Computed values

crystal  space group  case  theory  remark  result  experiment
Nb2S2SeTe  -  isolated sheet  r2SCAN  -  density of states within about 0.2 eV of the Fermi energy 0.717 states/eV per atom  -
NiNb2TiSi4  No. 6  -  HSE06  -  formation energy per atom -0.53 eV/atom  -
Cu8Al  I4/mmm  -  WC  -  volume 11.6 A^3/atom  -
ordered CdSe0.5Te0.5  No. 129  -  PBEsol  -  volume 24.6 A^3/atom  -
In2Ga3P5  Imm2  -0.8% biaxial strain in the (100) plane  r²SCAN+D4  -  computed smallest valence-to-conduction band gap at the same k-point 1.650 eV  Ga0.6In0.4P (alloy, F-43m): band gap 1.85 eV (approximate; 30-35 nm film made by In ion implantation of GaP(111) and annealing)
Cd2BaCs2Se4  No. 12  -  HSE06  -  computed band gap 2.39 eV  -
C5H5BO4  No. 14  (001) in-plane biaxial strain of +1.2%  vdW-DF  -  me* 6.22 m_0  -
Sn2ZrO6  No. 162  -  r2SCAN  -  C33 236.6 GPa; C44 133.8 GPa; VRH Poisson's ratio 0.284; speed of sound (longitudinal, polycrystalline) 7.272 km s⁻¹; transverse acoustic velocity vT in polycrystalline form 3.992 km s⁻¹; ΘD (elastic) 574.5 K  -
nickel nitride  No. 182  -  r2SCAN  -  B0 222 GPa  -
Al5GaInSb7  No. 160  -  PBEsol+D3(BJ)  -  formation energy per atom -0.01 eV/atom  -
CdSnZn2Te4  C2  -  HSE06  -  computed band gap 0.89 eV  -
Al5Cu2Ni2Co  No. 99  -  PET-OMat-S (machine-learned potential)  without LO-TO splitting  highest phonon wavenumber at q = 0 (without LO–TO splitting) 386 cm⁻¹  -